Hf2Al3C4 (P63/mmc) by GGA-PBEsol → volume 11.6 A^3/atom
Sc18Mo2SeO36 (P-3) by r2SCANh → volume 11.1 A^3/atom
BiGaO$_2$ (No. 194) by r²SCAN → volume 14.5 A^3/atom
LiAgO (No. 139) by r²SCAN → volume 13.2 A^3/atom
Y$_2$Pd$_6$Sn (No. 164) by r2SCAN+rVV10 → volume 18.5 A^3/atom
vanadium diselenide (VSe$_2$) (No. 194) by r2SCAN+rVV10 → volume 20.5 A^3/atom
TeSe$_4$ (No. 9) by r2SCAN+D4 → volume 32.9 A^3/atom
inverse spinel Mn$_2$FeO$_4$ (No. 74) by r²SCAN → volume 10.9 A^3/atom